When BaRhSn4 (Pmma) is calculated with r²SCAN, the net magnetization is 0.0 μB per atom.
We ran r²SCAN on Ni5Sn (C2/m) (remark: the magnetic order is undecided) and found that its net magnetization is 0.3 μB per atom.
We ran r²SCAN on orthorhombic intermetallic Y$_{3}$Ru (Pnma) and found that its net magnetization is 0.0 μB per atom.
When monoclinic Ta$_{2}$Te$_{2}$S (P2$_{1}$/m) is calculated with r²SCAN, the net magnetization is 0.0 μB per atom.
We ran r²SCAN on monoclinic erbium cobalt germanide (Er$_{2}$CoGe$_{2}$) (C2/m) (remark: 4f moments left out) and found that its net magnetization is 0.0 μB per atom.
When rhombohedral scandium aluminum oxide (Sc$_{3}$AlO$_{6}$) (R$\bar{3}$) is calculated with r²SCAN0, the net magnetization is 0.0 μB per atom.
We ran r²SCAN on V5Al2C3 (R-3m) and found that its net magnetization is 0.0 μB per atom.
We ran r²SCAN+rVV10 on InZr4Se8 (R-3m) and found that its net magnetization is 0.0 μB per atom.
We ran r²SCAN+rVV10 on orthorhombic Cd$_{5}$OS$_{4}$ (Cmc2$_{1}$) and found that its net magnetization is 0.0 μB per atom.
When Tl3P11 (Pbcn) is calculated with r²SCAN, the net magnetization is 0.0 μB per atom.
We ran r²SCAN+rVV10 on rhombohedral thallium bismuth selenide (TlBiSe$_{2}$) (R$\bar{3}$m) and found that its net magnetization is 0.0 μB per atom.
We ran r²SCAN+U on Cd3V2O8 (C2/m) and found that its net magnetization is 0.0 μB per atom.
When tetragonal tantalum selenide (Ta$_{5}$Se$_{4}$) (I4/m) is calculated with r²SCAN, the net magnetization is 0.0 μB per atom.
When SrCuScTe3 (Cmcm) is calculated with r²SCAN, the net magnetization is 0.0 μB per atom.
We ran rev-vdW-DF2 on tetragonal gold gallium selenide (AuGaSe$_{2}$) (I$\bar{4}$2d) and found that its net magnetization is 0.0 μB per atom.
When orthorhombic iron gallium germanide (FeGaGe) (Fddd) is calculated with r²SCAN, the net magnetization is 0.6 μB per atom.
When monoclinic intermetallic AuTl$_{3}$Bi (C2/m) is calculated with r²SCAN, the net magnetization is 0.0 μB per atom.
We ran r²SCAN on tetragonal calcium rhodium germanide (CaRh$_{2}$Ge$_{2}$) (I4/mmm) and found that its net magnetization is 0.0 μB per atom.
When monoclinic strontium gallium oxide (SrGa$_{2}$O$_{4}$) (P2$_{1}$/c) is calculated with r²SCANh, the net magnetization is 0.0 μB per atom.
We ran r²SCAN on orthorhombic intermetallic TaPt$_{2}$ (Cmcm) and found that its net magnetization is 0.0 μB per atom.
We ran r²SCAN on rhombohedral intermetallic Pt$_{4}$Ag (R$\bar{3}$m) and found that its net magnetization is 0.0 μB per atom.
We ran r²SCAN on tetragonal strontium ruthenium germanide (SrRu$_{2}$Ge$_{2}$) (I4/mmm) and found that its net magnetization is 0.0 μB per atom.
When stannite Cu2CdSnSe4 (I-42m) is calculated with r²SCAN+rVV10, the net magnetization is 0.0 μB per atom.
When tetragonal barium lanthanum iron oxide (BaLaFeO$_{4}$) (I4mm) is calculated with HSE, the net magnetization is 0.0 μB per atom.
We ran r²SCAN on cubic cadmium scandium oxide (CdSc$_{2}$O$_{4}$) (Fd$\bar{3}$m) and found that its net magnetization is 0.0 μB per atom.
When cubic intermetallic Fe$_{3}$Sn$_{7}$ (Im$\bar{3}$m) is calculated with r²SCAN, the net magnetization is 0.0 μB per atom.
When orthorhombic radium praseodymium indium telluride (Ra$_{2}$PrInTe$_{5}$) (Cmc2$_{1}$) is calculated with r²SCAN+rVV10 (remark: 4f moments left out), the net magnetization is 0.0 μB per atom.
When monoclinic lithium tin selenide (Li$_{2}$Sn$_{2}$Se$_{3}$) (C2/c) is calculated with r²SCAN, the net magnetization is 0.0 μB per atom.
We ran r²SCAN on trigonal intermetallic Sc$_{2}$Rh$_{3}$In (P$\bar{3}$m1) and found that its net magnetization is 0.0 μB per atom.
We ran r²SCAN on Cu4Al7 (I4/mmm) and found that its net magnetization is 0.0 μB per atom.
We ran vdW-DF-cx on trigonal SbTe (P$\bar{3}$m1) and found that its net magnetization is 0.0 μB per atom.
When tetragonal magnesium aluminum telluride (MgAl$_{2}$Te$_{4}$) (I$\bar{4}$) is calculated with r²SCAN, the net magnetization is 0.0 μB per atom.